{"formula": "amorphous InGaZnO4 (cooled at 270 K/ps)", "case": "O atom (bonded to 1 In, 1 Ga and 2 Zn; 3.76 Å from the defect) at an O vacancy holding one H (charge +1; as H on metal; the missing O was bonded to 2 In and 1 Ga; nearest metals Ga at 1.9 Å, In at 2.1 Å, In at 2.5 Å, Ga at 3.5 Å and In at 3.5 Å)", "xc": "DFT-r2SCAN", "remark": "such values missed their lab check; a learned potential made the glass", "¹⁷O NMR quadrupolar coupling parameter C_Q [MHz]": -2.15, "electric-field-gradient (EFG) asymmetry η": 0.50}